Computed values

Formula	Symmetry	Case	Method	Remark	Result
Cu1 In2 Pd1	P-3m1	-	DFT (r2SCAN)	-	length of lattice vector a 4.165 Å; cell length c 5.196 Å; ρ_calc 8.501 g/cm3; mean nearest-neighbour distance 2.657 Å; average distance from Cu to its 8 nearest neighbors 2.686 Å
Cu1 Ge1 Sn1	F-43m	-	PET-OMAD-S (machine-learned potential)	without LO-TO splitting	maximum zone-center phonon frequency (no LO-TO splitting) 152 cm-1
ordered WGe0.5Si1.5	P4mm	-	hybrid DFT (HSE06)	-	density of states within about 0.2 eV of the Fermi energy 0.051 states/eV per atom; modulus of rigidity (Hill average) 204.1 GPa; isotropic Young's modulus in the Voigt–Reuss–Hill (VRH) scheme 472.3 GPa; ν_VRH 0.157; isotropic aggregate VP 6.893 km s⁻¹; shear sound speed (polycrystalline) 4.397 km s⁻¹
ordered Cs2Te0.5Se0.5S2	Cm	-	DFT (r2SCAN)	-	harmonic average of the effective mass of holes over crystal directions 5.514 m_e; ω_max(Γ) of the simulation cell 373.2 cm-1; energy relative to the composition-weighted average of Cs2SeS2 and Cs2TeS2 in their Cmc21 forms 0.401 meV/atom
Al1 B3 P4	Cm	+1.6% (010) biaxial strain, out-of-plane dimension fixed	hybrid DFT (HSE06)	-	calculated bandgap 1.17 eV
Ca1 Ir2 Zr1	P4/mmm	-	MACE-MPA-0 (machine-learned potential)	-	elastic constant C44 53.36 GPa; ν_VRH 0.325; isotropic aggregate VP 4.021 km s⁻¹; shear sound speed (polycrystalline) 2.047 km s⁻¹; Debye temperature (elastic) 254.6 K
Cu2 La1 S4 Y1	P-3m1	(11-20) in-plane biaxial strain of +1.5%	DFT (PBEsol)	-	strain energy 4.063 meV/atom; mean in-plane stress (negative in compression) 1.633 GPa
SrSnHgO2I2	Cm	-	hybrid DFT (HSE06)	-	calculated bandgap 2.81 eV